Calculated properties

free-standing monolayer GaSe
functional: dielectric-dependent range-separated hybrid r2SCAN
remark: such values missed their lab check
valence band maximum vs. vacuum: -6.79 eV

bare wurtzite ZnO(10-10)
functional: r2SCAN+rVV10
remark: a thin slab's edges, which may be those of its other face
VBM vs. vacuum: -5.90 eV
conduction-band minimum (CBM) referenced to vacuum: -4.64 eV

bare Si(100), with buckled dimers (p(2×2))
functional: HSE06//r2SCAN+rVV10
remark: a thin slab's edges, which may be those of its other face
VBM vs. vacuum: -5.48 eV
conduction-band minimum (CBM) referenced to vacuum: -4.79 eV

hydroxylated bixbyite Y2O3(111), with 3.1 bridging OH per nm²
functional: r2SCAN+rVV10
remark: a thin slab's edges, which may be those of its other face
VBM vs. vacuum: -5.10 eV
conduction-band minimum (CBM) referenced to vacuum: -1.26 eV

free-standing monolayer 1T-ZrSe2
functional: r2SCAN+rVV10
remark: such values missed their lab check
valence band maximum vs. vacuum: -5.99 eV

hydroxylated β-Ga2O3(010), with 5.8 terminal OH and 5.8 bridging OH per nm²
functional: r2SCAN+rVV10
remark: a thin slab's edges, which may be those of its other face
VBM vs. vacuum: -6.92 eV
conduction-band minimum (CBM) referenced to vacuum: -3.46 eV

free-standing monolayer ZrNCl (β)
functional: r2SCAN+rVV10
remark: such values missed their lab check
valence band maximum vs. vacuum: -6.95 eV

free-standing monolayer WSe2 (2H) under 2% biaxial compression
functional: rev-vdW-DF2
remark: such values missed their lab check
valence band maximum vs. vacuum: -5.24 eV

monolayer h-BN
functional: r2SCAN+rVV10
remark: a thin slab's edges, which may be those of its other face
valence band maximum relative to the vacuum level: -6.04 eV
conduction band minimum relative to the vacuum level: -0.84 eV

chlorinated α-Al2O3(0001), with 5.1 terminal Cl and 5.1 bridging OH per nm²
functional: r2SCAN+rVV10
remark: a thin slab's edges, which may be those of its other face
VBM vs. vacuum: -8.77 eV
conduction-band minimum (CBM) referenced to vacuum: -2.81 eV

bare monoclinic HfO2(-111)
functional: HSE06//r2SCAN+rVV10
remark: a thin slab's edges, which may be those of its other face
VBM vs. vacuum: -7.52 eV
conduction-band minimum (CBM) referenced to vacuum: -1.91 eV

α-cristobalite SiO2(101) with 4.9 OCH3 per nm²
functional: HSE06//r2SCAN+rVV10
remark: a thin slab's edges, which may be those of its other face
VBM vs. vacuum: -7.56 eV

free-standing monolayer 1T-ZrS2
functional: r2SCAN+rVV10
remark: such values missed their lab check
valence band maximum vs. vacuum: -6.80 eV

free-standing monolayer 1T-HfSe2
functional: r2SCAN+rVV10
remark: such values missed their lab check
valence band maximum vs. vacuum: -5.90 eV

free-standing monolayer 2H-WTe2
functional: dielectric-dependent range-separated hybrid r2SCAN
remark: such values missed their lab check
valence band maximum vs. vacuum: -5.20 eV

free-standing monolayer WS2 (2H) under 2% biaxial compression
functional: r2SCAN+rVV10
remark: such values missed their lab check
valence band maximum vs. vacuum: -5.87 eV